Computed values

GGA-PBEsol run on TaNb3V2C6 (C2/m), neutral V-on-Nb antisite (site 1 of 2), 36-atom cell, from the pure elements finished: ΔE_f = 0.39 eV
WC run on K2TaNbO6 (Amm2), point defect V(O)^0 (site 4 of 5), 30-atom supercell, referenced to the pure elements (remark: doubtful: it includes the strain energy of another functional's geometry) finished: ΔE_f = 5.67 eV